Computed values

Crystal & Symmetry & System & lab value & Theory & Remark & Result \\
\hline
trigonal PdNi$_{6}$Cu$_{2}$Sn$_{3}$ & #164 & 3 GPa & - & DFT-r2SCAN & - & average DOS within approximately ±0.4 eV of the Fermi level 0.529 states/eV per atom \\
tetragonal LaB$_{12}$Si & #123 & - & - & DFT-PBEsol & - & average DOS within approximately ±0.4 eV of the Fermi level 0.140 states/eV per atom \\
TaNbN2 & Imm2 & - & - & DFT-r2SCAN & - & average DOS within approximately ±0.4 eV of the Fermi level 0.066 states/eV per atom \\
tetragonal Mn$_{3}$NiN & #115 & ε$_{biax}$ = -2.4% in the (001) plane & - & DFT-PBEsol & - & average DOS within approximately ±0.4 eV of the Fermi level 0.995 states/eV per atom; largest local spin magnetic moment μ$_{spin}$ 2.189 Bohr magnetons; strain energy 15.23 meV/atom; mean in-plane stress (negative in compression) -9.832 GPa \\
Co2CrFe3O8 & R-3m & +1.5% biaxial strain in the (0001) plane & - & DFT-PBE & - & average DOS within approximately ±0.4 eV of the Fermi level 0.752 states/eV per atom; near-E$_{F}$ spin polarization -9.46 %; largest local spin magnetic moment μ$_{spin}$ 3.556 Bohr magnetons; strain energy 3.501 meV/atom; mean in-plane stress (negative in compression) 3.798 GPa \\
trigonal TaMoSeTe$_{3}$ & #164 & - & - & DFT-r2SCAN & doubtful & average DOS within approximately ±0.4 eV of the Fermi level 0.407 states/eV per atom \\
tetragonal RuFe$_{2}$Pt & #123 & ε$_{biax}$ = +0.5% in the (001) plane & - & DFT-PBEsol & - & average DOS within approximately ±0.4 eV of the Fermi level 1.011 states/eV per atom; largest local spin magnetic moment μ$_{spin}$ 2.527 Bohr magnetons; strain energy 0.289 meV/atom; mean in-plane stress (negative in compression) 1.067 GPa \\
WCoGe & P-62m & spins ferromagnetic & - & DFT-PBEsol & - & average DOS within approximately ±0.4 eV of the Fermi level 1.013 states/eV per atom; near-E$_{F}$ spin polarization -14.26 %; largest local spin magnetic moment μ$_{spin}$ 0.694 Bohr magnetons \\
orthorhombic PdPt$_{3}$GeSi & #51 & - & - & DFT-r2SCAN & - & average DOS within approximately ±0.4 eV of the Fermi level 0.399 states/eV per atom \\
orthorhombic GeMoO$_{5}$ & #31 & +1.5% uniaxial deformation along [010] & - & DFT (LDA) & - & average DOS within approximately ±0.4 eV of the Fermi level 0.177 states/eV per atom \\
D03 Fe$_{3}$Ga & - & AFM, alternating (110) planes & Fe3Ga (Fm-3m): ordered moment 2.18 μB (for Fe, 298 K, site D) & revPBE & - & average DOS within approximately ±0.4 eV of the Fermi level 1.164 states/eV per atom; largest local spin magnetic moment μ$_{spin}$ 2.318 Bohr magnetons; energy difference E − E(FM start) 137.8 meV per Fe atom \\
Ag2AuSn & P3m1 & at 8 GPa & - & DFT-PBEsol & - & average DOS within approximately ±0.4 eV of the Fermi level 0.297 states/eV per atom \\
W3SnS7Se & P3m1 & on the lattice of W3VS7Se & - & rev-vdW-DF2 & - & average DOS within approximately ±0.4 eV of the Fermi level 0.132 states/eV per atom \\
monoclinic CuZn$_{5}$O$_{6}$ & #8 & - & - & BLYP & doubtful & average DOS within approximately ±0.4 eV of the Fermi level 0.333 states/eV per atom \\
orthorhombic La$_{3}$TiAl$_{2}$O$_{9}$ & #65 & - & - & DFT-PBEsol & - & average DOS within approximately ±0.4 eV of the Fermi level 0.258 states/eV per atom; near-E$_{F}$ spin polarization 32.06 % \\
orthorhombic Co$_{3}$Cu$_{4}$Al$_{5}$ & #35 & - & - & DFT (LDA) & - & average DOS within approximately ±0.4 eV of the Fermi level 0.552 states/eV per atom; near-E$_{F}$ spin polarization -25.42 %; largest local spin magnetic moment μ$_{spin}$ 1.252 Bohr magnetons \\